Calculated properties

We ran DFT (PBEsol) on MoWCo4 in F-43m and found that its cell length a is 6.529 Å.
When Si_As (next to 4 Nb and 2 Ta) in TaNb5As3P3 in Cm, monoclinic (16.7% Si) is calculated with DFT (PBE), the DOS within ~0.4 eV of EF is 0.303 states/eV per atom.
We ran DFT (PBE) on a neutral Zn vacancy in B2 MnZn in Pm-3m (32-atom cell) and found that its DOS within ~0.4 eV of EF is 0.601 states/eV per atom, its total magnetization of the cell is 0.000 μ_B and its maximum spin magnetic moment on a single atom is 3.485 μ_B.
When a neutral Pt-on-Si antisite in PtPdSi in I-4m2 (under +3% of biaxial strain in the (001) plane, 24-atom cell) is calculated with DFT (PBE), the DOS within ~0.4 eV of EF is 0.427 states/eV per atom.
When Ga_Zn (next to 2 Ge, 4 Ti and 6 Zn) in Zn3Ti2Ge3 in C2/m, monoclinic (11.1% Ga) is calculated with DFT (PBEsol), the DOS within ~0.4 eV of EF is 0.391 states/eV per atom.
When Nb5C2N3 in P-6m2, hexagonal is calculated with MACE-MPA-0 (machine-learned potential), the Hill shear modulus is 119.9 GPa, the VRH-averaged elastic modulus E is 323.0 GPa, the C11 is 541.1 GPa, the C12 is 269.9 GPa, the C13 is 226.2 GPa and the C33 is 641.1 GPa.
When the (100) surface of sodium bismuth disulfide (NaBiS2) in Fdd2, orthorhombic (10.2 Å film) is calculated with DFT-LDA, the electron affinity (EA) is 4.11 eV.
When Sr4H7F in P-43m, cubic is calculated with r2SCAN meta-GGA, the density ρ is 3.128 g/cc, the mean nearest-neighbour distance is 2.527 Å, the cell length a is 5.847 Å, the avg. distance from F to its 4 NNs is 2.516 Å and the avg. distance from H to its 4 NNs is 2.534 Å.